First-principles data

According to MACE-MPA-0+D3(BJ) (machine-learned potential), defect chalcopyrite CdIn₂Se₄ has a volume of 28.7 Å³/atom.

According to GGA-PBE, the (112̄0) facet of rhombohedral Ga₂S₃ (space group R3̄, No. 148) (6.2 Å thick film) (remark: doubtful: the cells may differ in a second way, such as a distortion that only some of them made, so their differences needn't come from the stated change) has an ionization energy of 6.42 eV.

According to r²SCAN, a neutral oxygen interstitial (Oᵢ) in trigonal SiC (space group P3m1, No. 156) (40-atom simulation cell, with respect to the elemental phases) has a defect formation energy of 1.23 eV.

At the rev-vdW-DF2 level, a free-standing 2D crystal of monoclinic SnGeBi₄Te₈ (space group C2/m, No. 12) (1-layer) shows an energy of formation of -0.17 eV/atom.

At the revPBE level, a neutral hydrogen interstitial (Hᵢ) in tetragonal HfSnGe₂O₈ (space group I4̄, No. 82) (24-atom simulation cell, with respect to the elemental phases) shows a defect formation energy of 1.15 eV.

Experiment gives bulk LiGaS2 (Pna21) a band gap of 4.15 eV. According to PBE+D3(BJ), the (100) facet of orthorhombic LiGaS₂ (16.4 Å thick film) has a calculated smallest direct gap of 2.434 eV.

In experiments on Fe (δ, Im-3m), the mean surface energy is 1.91 J/m² (at melting point, in argon, zero creep). According to GGA-PBE, the (001) surface of bcc Fe (space group Im-3m) (7.1 Å film) has a surface energy of 2.50 J/m2.

In experiments on bulk InSb (ZnS type, F-43m), the band gap is 0.17 eV (298 K). According to GGA-PBEsol, the (11-20) surface of wurtzite InSb (space group P63mc) (9.4 Å film) has a calculated band gap of 1.11 eV.

At the GGA-PBEsol level, a neutral vacant selenium site (Va_Se) (site 3 of 3) in trigonal ordered CdS₀.₅Se₀.₅ (space group P3m1, No. 156) (supercell of 36 atoms) shows a calculated widest gap near the Fermi level of 0.833 eV and a calculated gap between filled and empty levels of 0.833 eV.

According to PBE+D3(BJ), Sb substituting for Te (site 1 of 5) in Hf4Se3Te5 (space group P3m1) (1 in 15) has a lattice constant a of 3.802 Å, a lattice constant c of 25.56 Å, a mean distance from the doped site to its 3 nearest neighbours of 2.898 Å and a change in volume per atom of -1.236 %.

Experimentally, InS (Pnnm) has a band gap of 2.07 eV (orthorhombic, 4.2 K). At the GGA-PBEsol level, orthorhombic InS (space group Pnnm) shows a calculated band gap of 0.84 eV.

At the GGA-PBEsol level, a (100) film of Ga5As2Sb3 (about 8 Å thick ({110} on the underlying cubic axes), with N for the outermost As) shows an ionization energy of 4.72 eV.

At the GGA-PBEsol level, a copper-for-cobalt substitution (Cu_Co) in orthorhombic CoNiSi₄ (space group Pmmn, No. 59) (1 in every 4 substituted) shows a lattice constant a of 3.794 Å, a lattice constant b of 5.370 Å, a lattice constant c of 7.585 Å, a mean distance from the doped site to its 8 nearest neighbours of 2.372 Å and a change in volume per atom of 1.812 %.

According to GGA-PBEsol, a neutral vacant molybdenum site (Va_Mo) in monoclinic ordered W₀.₆Mo₀.₄Si₂ (space group C2/m, No. 12) (supercell of 30 atoms) (remark: doubtful: the average over energy may be far from the value at the Fermi level itself, and can even change the other way) has a density of states within about 0.4 eV of the Fermi level of 0.159 states/eV per atom.

In experiments on bulk TlI (Cmcm), the band gap is 2.8 eV. According to rev-vdW-DF2, a free-standing 2D crystal of orthorhombic TlI (4 monolayers) has a calculated smallest direct gap of 2.131 eV.

According to SevenNet-0 (machine-learned potential), a neutral vacant tellurium site (Va_Te) (site 4 of 4) in monoclinic Hg₃Zn₂SeTe₄ (space group Cm, No. 8) (30-atom simulation cell, with respect to the elemental phases) has a defect formation energy of 1.30 eV.